Simulation summary

Crystal	System	Method	Remark	Result
amorphous In2O3	O atom (bonded to 3 In at 2.00 to 2.22 Å), defect-free, quenched sample 7	HSE06 on r2SCAN geometries	such values missed their lab check; a learned potential made the glass; the sign means little, as η is near 1	oxygen-17 quadrupolar coupling C_Q 5.38 MHz
non-crystalline Ga2O3	O atom (neighbours Ga at 1.76 Å (which has 4 O), Ga at 1.78 Å (4 O)), quenched structure 5, no defects	HSE06 ΔSCF on r2SCAN geometries	not checked against measurements; a learned potential made the glass	ΔEB(O 1s) with respect to the pristine-film O average -1.07 eV
unsupported 6-cation-layer (111) slab cleaved from ferroelectric o-HfO2 (Pca21)	polar axis c, 1 OH⁻ on the positive face and 1 H⁺ on the negative face, with 2 La for Hf and 1 O vacancy per 45 Å² cell, dopants in the outermost cation layer at the negative face	r2SCAN+rVV10	not checked against measurements; includes a lasting rearrangement of the host; sensitive to the arrangement of H; the k-mesh can miss a band edge	ionization energy I at the face with positive polarization charge 6.51 eV; IP (P⁻ surface) 5.29 eV; χ (P⁺ surface) 2.24 eV; electron affinity of the negative polar surface 1.01 eV; calculated energy band gap (counting any surface states) 4.3 eV
the aqueous cleavage of the Si-Ge bond of Si(OH)F2-GeH3 (a cluster model of SiGe) by OH⁻	3 further explicit waters, etchant at 1 mol/L, associative path	ωB97M-V/SMD//B3LYP-D4	this method missed its lab check; ωB97M-V's barriers for Ge and SiGe are far above those from measured etch rates	gas-phase electronic energy term in the Gibbs free energy barrier ΔG‡ at 25 °C 54.7 kJ/mol; contribution of implicit solvation to the free energy of activation at 25 °C -1.7 kJ/mol; ΔZPE‡ at 25 °C -9.9 kJ/mol; thermal contribution to the activation enthalpy (excluding zero-point energy) at 25 °C -5.0 kJ/mol; entropic component of the activation free energy (−TΔS, 25 °C) 11.4 kJ/mol
the gas-phase dissociative ionization e⁻ + Nb(NMe2)5 → Nb(NMe2)4 + NMe2⁺ (rearranged) + 2 e⁻	-	ωB97M-V//ωB97X-D3(BJ)	not checked against measurements	thermodynamic threshold (T = 0 K) 7.83 eV
amorphous In-Ga-Zn oxide (In:Ga:Zn = 1:4:1)	O atom (neighbours Ga at 1.90 Å (which has 4 O), Ga at 1.91 Å (5 O), In at 2.18 Å (5 O)), defect-free, quenched sample 5, 1 eV broadening, energy scale calibrated to ZnO's measured peak	LAK with a full core hole on r2SCAN geometries	not checked against measurements; a learned potential made the glass	σ_peak (O K-edge absorption, 1st of 3 peaks) 1.30 Mb; O K-edge XANES peak height (absolute cross section, 2nd of 3 peaks) 0.56 Mb; peak absorption cross section σ_peak at the oxygen K edge (3rd peak out of 3) 0.37 Mb
cleavage of the Si–Si bond in the Si cluster model SiF3-Si(OH)3 by aqueous HF2⁻	3 added explicit waters, c(etchant) = 1 mol/L, along the associative path	r2SCAN-D4/SMD//B3LYP-D4	this method missed its lab check; in ωB97M-V/SMD it lies below a neighboring minimum, so is no barrier from that side	activation free energy from the separated reactants to the first transition state (Si–F bond formation) at 25 °C -4.3 kJ/mol
O/Ge(100) at a coverage of 0.8 nm⁻² (substrate initially bare with p(2×2) buckled dimers)	recoil ejection of Ge from the surface, 0 K, 1.28 nm² cell, Ge kicked outward along the normal, 2 Ge-Ge and 1 Ge-O bonds to the surface, 0.07 Å below the topmost atom	r2SCAN	this method missed its lab check on differences between elements' cohesive energies	energy to remove a neutral Ge atom to infinity without relaxation 5.76 eV
amorphous InGaO_x (In/Ga = 1/5)	O atom (bonded to 3 Ga; 3.73 Å from the defect) at an O vacancy with one H 3.2 Å away (charge -1; as H on metal; the missing O was bonded to 3 Ga; the metals nearest to the vacant site are Ga at 1.6 Å, In at 1.8 Å, Ga at 2.1 Å, Ga at 3.1 Å and Ga at 3.4 Å)	r2SCAN	not checked against measurements; a learned potential made the glass; metals trap two of the electrons, and in HSE06 such forms are almost never as stable as charge +1; without the cell's charged background, about 0.2 eV higher per unit of positive charge; with the core hole its sign may differ	O 1s binding energy shift in the initial-state approximation, relative to the O mean in the pristine film 0.82 eV; defect-induced initial-state shift in the O 1s binding energy of the same atom 0.17 eV
wurtzite AlN with Sr on 12.5% of the cation sites and Hf on 12.5% of the cation sites	stress-free, one quasi-random Al36Sr6Hf6N48 cell	PBEsol	the same calculation in r2SCAN+rVV10 missed its lab check	thickness coupling coefficient kt² 7.3 %
splitting of SiH(CH3)3* into SiH(CH3)2* and CH3* on the (110) face of molybdenum with preadsorbed silicon at 10.7 × 10¹⁴ cm⁻²	lateral cell area: 1.12 nm²	RPBE//rev-vdW-DF2	the clean surface's value is doubtful; it binds differently on the clean surface	transition-state destabilization relative to the clean surface, both energies referenced to the gas (positive = less stable) 0.17 eV
α-alumina	chromium dopant on an aluminum site (Cr_{Al}), charge -1, spin 2, about C1 symmetry, nucleus: Cr with 6 O at 1.97 to 2.20 Å, part of the defect and with the most spin	PBEsol on HSE06 geometries	-	∫(ρ↑ − ρ↓) dV over the atom's Voronoi cell 3.547 electrons